First-principles data

| Crystal | Case | Theory | Remark | Initial-state O 1s binding-energy shift (relative to its element's mean in the defect-free film) [eV] | Initial-state O 1s binding-energy shift (relative to the same atom without the defect) [eV] |
|---|---|---|---|---|---|
| a-InGaZnO (In:Ga:Zn = 2:3:1) | O atom (neighbours Ga at 1.81 Å (which has 4 O), In at 2.14 Å (5 O), In at 2.17 Å (4 O); 3.38 Å from the defect) at an O vacancy (charge 0; the missing O was bonded to 3 In; nearest metals In at 1.8 Å, In at 2.0 Å, In at 2.5 Å, Zn at 3.4 Å and Ga at 3.5 Å) | r2SCAN | not checked against measurements; a learned potential made the glass; with the core hole its sign may differ | -0.57 | -0.45 |